Calculated properties

CH3C(O)2CHC(CH2)O(ads) → CH3C(O)2CHC(CH)O(ads) + H(ads) on the Ru(10-11) surface
functional: r²SCAN+rVV10//rev-vdW-DF2
remark: not checked against measurements
reaction energy for separately adsorbed reactants and products: 0.01 eV

loss of one O atom from adsorbed CO2 to the Mo(110) surface, leaving CO* and O*, at a carbon precoverage of 5.3 atoms per nm², 1.12 nm² cell
functional: r²SCAN+rVV10//rev-vdW-DF2
remark: not checked against measurements; the surface itself rearranges; the layer rearranges into a lower form than its reference; the layer has a lower arrangement that the search missed
reaction energy for separately adsorbed reactants and products: -1.38 eV